First-principles data

amorphous SiO2 with 4.1 OH per nm², band of the O-H stretch of hydrogen-bonded OH bonded to Si (the higher in wavenumber of 2 such; 2 modes per cell) at the reacting site before the step O-H* + (O)2Hf(C5H5)(NMe2)* → (O)3Hf(C5H5)* + HNMe2 (earlier: HfCp(NMe2)3 binds at O-H and loses NMe2 as HNMe2, then the grafted group loses NMe2 as HNMe2 to another O-H), 1.5 nm² cell by rev-vdW-DF2 (remark: not checked against measurements; one small patch, and a learned potential made the glass) → infrared intensity (per cell, field normal to the surface) 25 km/mol